Calculated properties

At the HSE06 on r²SCAN geometries level, the recoil ejection of HF from the surface of amorphous HfO2 slab, bare before 10.0 HF per nm² were added (HF recoiling as a unit along the outward normal, bound to the surface by 1 F–Hf bond, its F initially 1.84 Å below the uppermost atom, 1.19 nm² supercell at 0 K) (remark: not checked against measurements; a learned potential made the glass) shows a frozen-geometry removal energy E_rem of neutral HF of 1.49 eV.
At the PBEsol on r²SCAN geometries level, the recoil ejection of SiH3 from the surface of silicon (110) terminated by hydrogen on each top silicon atom, then given 3.2 more hydrogen atoms per nm² (outward momentum normal to the surface imparted to the entire SiH3 moiety, attached via 1 Si–Si bond with its Si lying 0.91 Å beneath the topmost atom, 1.25 nm² simulation cell, 0 K) (remark: the same calculation in r2SCAN missed its lab check on differences between elements' cohesive energies) shows a frozen-geometry removal energy E_rem of neutral SiH3 of 3.04 eV.
At the DFT (r2SCAN) level, the recoil ejection of N from the surface of initially bare Cu(111), then modified (added N: 4.6 per nm²) (kick along the outward normal to the N atom, which has 4 N-Cu bonds to the surface and lies 0.03 Å below the highest atom, 0.66 nm² cell at 0 K) (remark: this method missed its lab check on differences between elements' cohesive energies) shows an unrelaxed binding energy of N (cost of removal as a neutral atom, all atoms fixed) of 4.82 eV.